DFT results

Task: estimate the GGA-PBEsol result for ordered ZrTa0.5Nb0.5O4F in #3 (+1.5% equibiaxial strain in (001)).
Answer: cell volume per atom 13.4 Å3/atom

Q: What does r²SCAN give for Ag2TlGaSSe3 in P1?
A: The cell volume per atom is 26.1 Å3/atom.